Simulation summary

BaAu₈Cu₄ [No. 12], neutral antisite gold on the copper sublattice, 26 atoms per supercell by r2SCAN meta-GGA -> mean outward shift of the defect site's first shell of neighbours 0.078 Å, largest shift of a host atom 0.107 Å